Computed values

formula; space group; case; functional; remark; result
cubic Ga2RhLi; Fm-3m, #225; r²SCAN geometry; r²SCAN with spin–orbit coupling; -; "areal ballistic conductance for transport normal to the (001) plane 0.922 ×10¹⁵ S/m²; areal ballistic conductance for transport normal to the (110) plane 0.885 ×10¹⁵ S/m²; areal ballistic conductance for transport normal to the (111) plane 0.919 ×10¹⁵ S/m²"
CaF2-type Ga2Pt; -; r²SCAN geometry; r²SCAN with spin–orbit coupling; -; "areal ballistic conductance for transport normal to the (001) plane 0.890 ×10¹⁵ S/m²; areal ballistic conductance for transport normal to the (110) plane 0.861 ×10¹⁵ S/m²; areal ballistic conductance for transport normal to the (111) plane 0.908 ×10¹⁵ S/m²"
hexagonal Pb3CdZr5; P63/mcm, #193; r²SCAN geometry; r²SCAN with spin–orbit coupling; -; "areal ballistic conductance for transport normal to the (0001) plane 0.475 ×10¹⁵ S/m²; areal ballistic conductance for transport normal to the (10-10) plane 0.184 ×10¹⁵ S/m²; areal ballistic conductance for transport normal to the (11-20) plane 0.187 ×10¹⁵ S/m²; areal ballistic conductance for transport normal to the (10-11) plane 0.403 ×10¹⁵ S/m²"
NiSb3; Im-3; r2SCAN structure; r2SCAN; -; "areal ballistic conductance for transport normal to the (001) plane 0.410 ×10¹⁵ S/m²; areal ballistic conductance for transport normal to the (110) plane 0.440 ×10¹⁵ S/m²; areal ballistic conductance for transport normal to the (111) plane 0.450 ×10¹⁵ S/m²"
ε-SnCu3; Pmmn, #59; axes labelled so that a is shorter than b; LAK; not checked against measurements; "areal ballistic conductance for transport normal to the (001) plane 0.732 ×10¹⁵ S/m²; areal ballistic conductance for transport normal to the (100) plane 0.737 ×10¹⁵ S/m²; areal ballistic conductance for transport normal to the (010) plane 0.804 ×10¹⁵ S/m²; areal ballistic conductance for transport normal to the (110) plane 0.798 ×10¹⁵ S/m²; areal ballistic conductance for transport normal to the (101) plane 0.779 ×10¹⁵ S/m²; areal ballistic conductance for transport normal to the (011) plane 0.758 ×10¹⁵ S/m²"
hexagonal AlZnY; P63/mmc, #194; r²SCAN geometry; r2SCAN; -; "areal ballistic conductance for transport normal to the (0001) plane 0.379 ×10¹⁵ S/m²; areal ballistic conductance for transport normal to the (10-10) plane 0.482 ×10¹⁵ S/m²; areal ballistic conductance for transport normal to the (11-20) plane 0.501 ×10¹⁵ S/m²; areal ballistic conductance for transport normal to the (10-11) plane 0.490 ×10¹⁵ S/m²"
orthorhombic In4PdSr; Cmcm, #63; structure optimized with r2SCAN, axes chosen so that b > c > a; r2SCAN; -; areal ballistic conductance for transport normal to the (111) plane 0.489 ×10¹⁵ S/m²
C49 zirconium disilicide; -; -; r2SCAN; not checked against measurements; "areal ballistic conductance for transport normal to the (001) plane 0.372 ×10¹⁵ S/m²; areal ballistic conductance for transport normal to the (100) plane 0.329 ×10¹⁵ S/m²; areal ballistic conductance for transport normal to the (010) plane 0.208 ×10¹⁵ S/m²; areal ballistic conductance for transport normal to the (110) plane 0.325 ×10¹⁵ S/m²; areal ballistic conductance for transport normal to the (101) plane 0.344 ×10¹⁵ S/m²; areal ballistic conductance for transport normal to the (011) plane 0.367 ×10¹⁵ S/m²"
ε-zirconium dihydride; I4/mmm, #139; r²SCAN geometry; LAK; -; "areal ballistic conductance for transport normal to the (001) plane 0.399 ×10¹⁵ S/m²; areal ballistic conductance for transport normal to the (100) plane 0.392 ×10¹⁵ S/m²; areal ballistic conductance for transport normal to the (110) plane 0.374 ×10¹⁵ S/m²; areal ballistic conductance for transport normal to the (101) plane 0.395 ×10¹⁵ S/m²; areal ballistic conductance for transport normal to the (111) plane 0.388 ×10¹⁵ S/m²"
orthorhombic SnAuCa; Imm2, #44; structure optimized with r2SCAN, axes chosen so that c > b > a; r²SCAN with spin–orbit coupling; -; areal ballistic conductance for transport normal to the (111) plane 0.269 ×10¹⁵ S/m²
hexagonal Ir3Lu5; P63/mcm, #193; r²SCAN geometry; LAK; -; "areal ballistic conductance for transport normal to the (0001) plane 0.247 ×10¹⁵ S/m²; areal ballistic conductance for transport normal to the (10-10) plane 0.249 ×10¹⁵ S/m²; areal ballistic conductance for transport normal to the (11-20) plane 0.248 ×10¹⁵ S/m²; areal ballistic conductance for transport normal to the (10-11) plane 0.261 ×10¹⁵ S/m²"
orthorhombic Rh2Si; Pnma, #62; -; RPBE; not checked against measurements; "areal ballistic conductance for transport normal to the (001) plane 0.591 ×10¹⁵ S/m²; areal ballistic conductance for transport normal to the (100) plane 0.505 ×10¹⁵ S/m²; areal ballistic conductance for transport normal to the (010) plane 0.479 ×10¹⁵ S/m²; areal ballistic conductance for transport normal to the (110) plane 0.484 ×10¹⁵ S/m²; areal ballistic conductance for transport normal to the (101) plane 0.550 ×10¹⁵ S/m²; areal ballistic conductance for transport normal to the (011) plane 0.526 ×10¹⁵ S/m²"
gamma2′-CdAu; -; at the r2SCAN equilibrium geometry, lattice constants ordered b < a < c; HSE06; -; "areal ballistic conductance for transport normal to the (001) plane 0.761 ×10¹⁵ S/m²; areal ballistic conductance for transport normal to the (100) plane 0.799 ×10¹⁵ S/m²; areal ballistic conductance for transport normal to the (010) plane 0.808 ×10¹⁵ S/m²; areal ballistic conductance for transport normal to the (110) plane 0.806 ×10¹⁵ S/m²; areal ballistic conductance for transport normal to the (101) plane 0.798 ×10¹⁵ S/m²; areal ballistic conductance for transport normal to the (011) plane 0.783 ×10¹⁵ S/m²"
orthorhombic Al2Ba3Ge2; Immm, #71; structure optimized with r2SCAN, axes chosen so that c > b > a; r2SCAN; -; areal ballistic conductance for transport normal to the (111) plane 0.221 ×10¹⁵ S/m²
orthorhombic Zn3Lu; Pnma, #62; at the r2SCAN equilibrium geometry, lattice constants ordered b < a < c; HSE06; -; areal ballistic conductance for transport normal to the (111) plane 0.506 ×10¹⁵ S/m²
L21 InAg2La; -; r²SCAN geometry; LAK; the lattice has imaginary phonons at 295 K in one or more functionals; "areal ballistic conductance for transport normal to the (001) plane 0.356 ×10¹⁵ S/m²; areal ballistic conductance for transport normal to the (110) plane 0.359 ×10¹⁵ S/m²; areal ballistic conductance for transport normal to the (111) plane 0.374 ×10¹⁵ S/m²"
antiperovskite AlSc3C; -; r²SCAN geometry; HSE06; its Fermi surface is small, so slight doping could change this greatly; "areal ballistic conductance for transport normal to the (001) plane 0.0490 ×10¹⁵ S/m²; areal ballistic conductance for transport normal to the (110) plane 0.0447 ×10¹⁵ S/m²; areal ballistic conductance for transport normal to the (111) plane 0.0454 ×10¹⁵ S/m²"
orthorhombic AlCu3; Pmmn, #59; structure optimized with r2SCAN, axes chosen so that b > c > a; HSE06; -; areal ballistic conductance for transport normal to the (111) plane 0.991 ×10¹⁵ S/m²
tetragonal diplatinum silicide; I4/mmm, #139; -; HSE06; not checked against measurements; "areal ballistic conductance for transport normal to the (001) plane 0.992 ×10¹⁵ S/m²; areal ballistic conductance for transport normal to the (100) plane 0.481 ×10¹⁵ S/m²; areal ballistic conductance for transport normal to the (110) plane 0.529 ×10¹⁵ S/m²; areal ballistic conductance for transport normal to the (101) plane 0.690 ×10¹⁵ S/m²; areal ballistic conductance for transport normal to the (111) plane 0.619 ×10¹⁵ S/m²; ⟨G/A⟩ in the ballistic limit, averaged over all plane normals 0.685 ×10¹⁵ S/m²"
orthorhombic SnPtCa; Pnma, #62; at the r2SCAN equilibrium geometry, lattice constants ordered b < a < c; PBEsol; -; "areal ballistic conductance for transport normal to the (001) plane 0.391 ×10¹⁵ S/m²; areal ballistic conductance for transport normal to the (100) plane 0.282 ×10¹⁵ S/m²; areal ballistic conductance for transport normal to the (010) plane 0.413 ×10¹⁵ S/m²; areal ballistic conductance for transport normal to the (110) plane 0.380 ×10¹⁵ S/m²; areal ballistic conductance for transport normal to the (101) plane 0.361 ×10¹⁵ S/m²; areal ballistic conductance for transport normal to the (011) plane 0.427 ×10¹⁵ S/m²"
CrB-type CaSi; Cmcm; -; LAK; not checked against measurements; "areal ballistic conductance for transport normal to the (001) plane 0.260 ×10¹⁵ S/m²; areal ballistic conductance for transport normal to the (100) plane 0.207 ×10¹⁵ S/m²; areal ballistic conductance for transport normal to the (010) plane 0.140 ×10¹⁵ S/m²; areal ballistic conductance for transport normal to the (110) plane 0.204 ×10¹⁵ S/m²; areal ballistic conductance for transport normal to the (101) plane 0.244 ×10¹⁵ S/m²; areal ballistic conductance for transport normal to the (011) plane 0.249 ×10¹⁵ S/m²"
tetragonal Ga2Pd2La; P4/nmm, #129; r²SCAN geometry; r²SCAN with spin–orbit coupling; a lower, magnetic state may exist; "areal ballistic conductance for transport normal to the (001) plane 0.282 ×10¹⁵ S/m²; areal ballistic conductance for transport normal to the (100) plane 0.684 ×10¹⁵ S/m²; areal ballistic conductance for transport normal to the (110) plane 0.659 ×10¹⁵ S/m²; areal ballistic conductance for transport normal to the (101) plane 0.643 ×10¹⁵ S/m²; areal ballistic conductance for transport normal to the (111) plane 0.636 ×10¹⁵ S/m²"
hexagonal Sn2K; P63/mmc, #194; r²SCAN geometry; PBEsol; -; "areal ballistic conductance for transport normal to the (0001) plane 0.369 ×10¹⁵ S/m²; areal ballistic conductance for transport normal to the (10-10) plane 0.420 ×10¹⁵ S/m²; areal ballistic conductance for transport normal to the (11-20) plane 0.441 ×10¹⁵ S/m²; areal ballistic conductance for transport normal to the (10-11) plane 0.441 ×10¹⁵ S/m²"
Sc3Ni4Si4; Immm; r2SCAN structure, axes a < b < c; HSE06; -; "areal ballistic conductance for transport normal to the (001) plane 0.259 ×10¹⁵ S/m²; areal ballistic conductance for transport normal to the (100) plane 0.343 ×10¹⁵ S/m²; areal ballistic conductance for transport normal to the (010) plane 0.221 ×10¹⁵ S/m²; areal ballistic conductance for transport normal to the (110) plane 0.319 ×10¹⁵ S/m²; areal ballistic conductance for transport normal to the (101) plane 0.335 ×10¹⁵ S/m²; areal ballistic conductance for transport normal to the (011) plane 0.230 ×10¹⁵ S/m²"